DFT results

According to r2SCAN+D3(BJ), FeS (space group P4/nmm, No. 129) (+2% uniaxial strain along [100], other dimensions held) has a calculated band gap of 0.00 eV. In experiments on FeS (P-62c), the band gap is 0.1 eV (p-type).

According to LAK, AsSeTlZn (space group R3m, No. 160) has a calculated band gap of 0.00 eV.

At the HSE06 level, CuRh₃Sc₂Si₄ (space group C222, No. 21) shows a calculated band gap of 0.00 eV.

According to HSE06, Mg3MnO4 (space group Pm-3m) has a calculated band gap of 3.59 eV.

At the HSE06 level, In2Al3As2Sb3 (space group R3m) shows a calculated band gap of 0.26 eV.

According to HSE06, Pb2SnSTe2 (space group P3m1) (at 1.5 GPa) has a calculated band gap of 0.65 eV.

At the optPBE-vdW level, ordered Zr₀.₅Ti₀.₅SnC₂ (space group P3m1, No. 156) shows a calculated band gap of 1.10 eV.

At the revPBE0 level, ordered Hf₀.₅Zr₀.₅CoAs (space group P-4m2, No. 115) shows a calculated band gap of 2.52 eV.

At the HISS level, AlPtSr₂ (space group R3m, No. 160) (+1% uniaxial strain along [11-20]) shows a calculated band gap of 0.00 eV.

At the optB86b-vdW level, NbO₄Pb₂ (space group I4/mmm, No. 139) shows a calculated band gap of 0.00 eV.

According to LDA, Pd₃S₅Se (space group R3, No. 146) has a calculated band gap of 0.00 eV.

According to LDA, ordered PtTeS₀.₂₅Se₀.₇₅ (space group Cm, No. 8) (on the lattice of Sn4Te4SSe3) has a calculated band gap of 0.00 eV.